Q: What does HISS give for a Li(Hf) center in monoclinic HfO2 in P21/c, no. 14 (total magnetization (μB): 3 for q = +2, 2 for q = +1) (remark: the same atoms are lower as another defect; the spin is unsure; such values missed their lab check)?
A: The vertical emission energy if radiative (electron capture at charge +2) is 4.36 eV.

Task: estimate the transition-state theory on optB88-vdW//r2SCAN+rVV10 (no better than guessing on published processes) result for the initial uptake of dichlorobis(cyclopentadienyl)hafnium with no inhibitor on W native oxide (a-WO3 model, OH coverage 4.1 nm⁻²) versus a-SiO2 (OH coverage 4.1 nm⁻²) (gas-phase precursor at a pressure of 10 Pa) (remark: r2SCAN+rVV10 missed its lab check on sticking probabilities; first steps on ideal surfaces, not a film's selectivity; one patch of a glass that a learned potential made; the reference surface relaxed to a lower form; the slab has a lower form; this approach missed its lab check on selectivity; uptake on SiO2 may be too low; uptake on oxidised W may be too low).
Answer: log10 of the uptake rate on oxidised W over that on SiO2 (250 °C) 1.3

Task: estimate the HSE06-D3//r2SCAN+rVV10 result for NF3 adsorbate on clean α-quartz SiO2(0001), siloxane-terminated (molecularly adsorbed at 0.70 per nm²) (remark: not checked against measurements).
Answer: adsorption energy (negative if bound) -0.12 eV

Q: What does rev-vdW-DF2 with HSE06 band edges give for a F(Se) center in monoclinic As2Se3 in P21/c, no. 14 (occupying the 4e lattice site, which has 2 arsenic nearest neighbours at 2.41 Å on average, with atoms exchanged with the pure elemental phases) (remark: not checked against measurements)?
A: The formation energy with Fermi level in mid gap is -1.70 eV and the most stable charge with Fermi level in mid gap is 1 e.

Q: What does DFT-HSE06 give for oxygen interstitial (O_i) in a-In-Ga-Zn-O with In:Ga:Zn = 1:3:2 (at a site where it rests at charge 0 as a peroxide ion, with O bonded to Ga at 1.87 Å, Zn at 2.13 Å, In at 2.46 Å, and O bonded to In at 2.18 Å, In at 2.26 Å) (remark: a learned potential made the glass; not checked against measurements, and a related check on crystals missed; a single hole may be bound too weakly; one site in one model)?
A: The effective correlation energy U is -0.72 eV.

Task: estimate the PBEsol + Boltzmann transport with a constant mean free path result for Zr2Mg in R-3m, no. 166 (after r2SCAN structural relaxation) (remark: the same calculation in r2SCAN missed its lab check; the mean Hall coefficient's sign depends on the scattering that is assumed; so anisotropic that a polycrystal's value can lie far from the mean).
Answer: ordinary weak-field Hall coefficient at 295 K (negative if electron-like) (field along a) 3.43 ×10⁻¹⁰ m³/C, ordinary weak-field Hall coefficient at 295 K (negative if electron-like) (field along c) -3.50 ×10⁻¹⁰ m³/C and ordinary weak-field Hall coefficient at 295 K (negative if electron-like) (averaged over directions) 1.12 ×10⁻¹⁰ m³/C

Task: estimate the DFT (LDA) result for Y,Sc-codoped polar orthorhombic (Pca2_1) Hf0.5Zr0.5O2 with Y on 3.12% and Sc on 3.12% of the cation sites and compensating vacancies on 1.56% of the O sites (fully relaxed, single Hf15Zr15YScO63 SQS) (remark: not checked against measurements).
Answer: mean optical permittivity 5.26

Task: estimate the scalar-relativistic ωB97M-V result for the nickel–bromine neutral-atom pair in isolation (lowest state found, impact parameter b = 0, vs. Ecm) (remark: not checked against measurements).
Answer: distance of closest approach (at 1 eV) 1.658 Å, distance of closest approach (at 3 eV) 1.589 Å, distance of closest approach (at 10 eV) 1.440 Å, distance of closest approach (at 30 eV) 1.243 Å, distance of closest approach (at 100 eV) 1.000 Å and distance of closest approach (at 300 eV) 0.795 Å

Task: estimate the HSE06 ΔSCF on r2SCAN geometries result for an O atom (of a hydroxyl; neighbours Zn at 2.04 Å (which has 4 O), In at 2.17 Å (6 O), In at 2.24 Å (5 O); H at 0.979 Å; 0.98 Å from the defect) at interstitial H (charge +1; as a hydroxyl; nearest metals Zn at 2.5 Å, In at 2.5 Å, In at 2.7 Å, In at 2.7 Å and In at 2.8 Å) in amorphous InZnO_x (In/Zn = 1/2) (remark: a learned potential made the glass; without the cell's charged background, about 0.2 eV higher per unit of positive charge).
Answer: core-level O 1s binding-energy shift (relative to its element's mean in the defect-free film) 1.85 eV

Task: estimate the r2SCAN + harmonic transition-state theory result for P migration by the interstitial mechanism in Cu in Fm-3m (under 1 bar of P2, as if the solution stayed dilute and no compound formed) (remark: not checked against measurements).
Answer: log10 of the permeability in atoms/(m s) (100 °C) -10.0, log10 of the permeability in atoms/(m s) (400 °C) 2.6 and log10 of the permeability in atoms/(m s) (800 °C) 8.4

Q: What does r2SCAN+rVV10 give for perovskite SrTiO3 with 1 Zr for Ti in 4 formula units ((110) film clamped to the lattice of SrRuO3, space group P1, pseudocubic axes a ≤ b) (remark: not checked against measurements; for one orientation of the dopants; the cell is polar, so this may be a frozen ferroelectric's response; omits the quantum motion that keeps real SrTiO3 non-polar; includes local shifts around the defects)?
A: The ionic polarization from formal charges is 11.1 μC/cm².

Q: What does ωB97M-V/SMD//B3LYP-D4 with no outer waters give for the aqueous half-reaction [SeO2(OH)2] + 2 H⁺ + 2 e⁻ ⇌ [SeO(OH)2] + H2O (remark: this method missed its lab check; the method's mean absolute error on like measurements is 0.49 V)?
A: The standard reduction potential vs SHE is 1.24 V.